First-principles data

Calculations on Co3Ni2Si10 (space group C2/m) (+6.75% shear strain between [100] and [010]) with LDA yield an electronic density of states near the Fermi level (within about 0.4 eV) of 0.206 states/eV per atom, an energy relative to the unstrained structure of 10.36 meV per atom and a shear stress component of 4.228 GPa.

Calculations on In₃CoLu₂ (space group No. 194) (ferromagnetic) with LDA yield an electronic density of states near the Fermi level (within about 0.4 eV) of 0.704 states/eV per atom and a maximum local spin moment of 0.000 μB.

Calculations on VThB₄ (space group No. 65) with BLYP yield an electronic density of states near the Fermi level (within about 0.4 eV) of 0.272 states/eV per atom.

Calculations on Ta₂SrLi₂S₇ (space group No. 139) with PBE yield an electronic density of states near the Fermi level (within about 0.4 eV) of 0.146 states/eV per atom.